First-principles data

atomic O adsorbed on Ru(0001) precovered with 1.3 dmpd per nm², 1.59 nm² cell, dmpd: 2,4-dimethylpentadienyl by rev-vdW-DF2 → shortest adsorbate-to-substrate O–Ru bond distance 2.00 angstrom